* hexagonal-diamond germanium (P63/mmc), (10-10) facet, 13.8 Å film, hydrogen-capped: GGA-PBEsol distance between the film's outermost nuclei other than H 11.43 Å, shortest distance between two atoms other than H 2.440 Å
* SiSn (Imm2), (010) facet, 6.3 Å film, hydrogen-capped: DFT-LDA distance between the film's outermost nuclei other than H 4.212 Å, shortest distance between two atoms other than H 2.409 Å
* C (carbon) (R-3), (10-11) facet, 7.1 Å film, hydrogen-capped: r2SCAN meta-GGA distance between the film's outermost nuclei other than H 6.255 Å, shortest distance between two atoms other than H 1.455 Å
* hexagonal diamond tin (P63/mmc), (0001) facet, 15.1 Å film, hydrogen-capped: GGA-PBEsol distance between the film's outermost nuclei other than H 12.19 Å, shortest distance between two atoms other than H 2.807 Å
* zinc-blende SiGe, (110) facet, 5.9 Å film, hydrogen-capped: r2SCAN meta-GGA distance between the film's outermost nuclei other than H 3.875 Å, shortest distance between two atoms other than H 2.389 Å
* 4H-silicon carbide, (10-10) facet, 5.3 Å film, hydrogen-capped: GGA-PBEsol distance between the film's outermost nuclei other than H 4.407 Å, shortest distance between two atoms other than H 1.874 Å
* diamond cubic silicon (Fd-3m), (110) facet, 17.4 Å film, hydrogen-capped: GGA-PBE distance between the film's outermost nuclei other than H 15.42 Å, shortest distance between two atoms other than H 2.353 Å
* SiGe5 (I-4m2), (100) facet, 4.0 Å film, hydrogen-capped: r2SCAN meta-GGA distance between the film's outermost nuclei other than H 2.000 Å, shortest distance between two atoms other than H 2.376 Å
* Ge5Sn (P3m1), (11-20) surface, 8.2 Å film, hydrogen-capped: GGA-PBEsol distance between the film's outermost nuclei other than H 6.445 Å, shortest distance between two atoms other than H 2.440 Å
* GeSi5 (P3m1), (11-20) facet, 5.9 Å film, hydrogen-capped: GGA-PBE distance between the film's outermost nuclei other than H 3.923 Å, shortest distance between two atoms other than H 2.352 Å
* Si2GeSn (P3m1), (11-20) surface, 8.1 Å film, hydrogen-capped: GGA-PBEsol distance between the film's outermost nuclei other than H 6.312 Å, shortest distance between two atoms other than H 2.396 Å
* GeSi3 (P2/m), (001) facet, 6.7 Å film, hydrogen-capped: GGA-PBEsol distance between the film's outermost nuclei other than H 4.385 Å, shortest distance between two atoms other than H 2.335 Å